Computed values

1. bare Mo(110) surface, Ru atom (bonded to 7 C, and to 3 Mo of the surface) of intact adsorbed (2,4-dimethylpentadienyl)(ethylcyclopentadienyl)ruthenium, surface coverage 0.89 nm⁻²: r2SCAN+rVV10 (remark: partly dissociated, with a bond stretched by over 18%) shortest bond length Ru-C 2.24 Å, longest bond length Ru-C 2.42 Å, shortest bond length Ru-Mo (to the surface) 2.51 Å, longest bond length Ru-Mo (to the surface) 2.90 Å, height above the adsorbate-free surface's top heavy atom 2.1 Å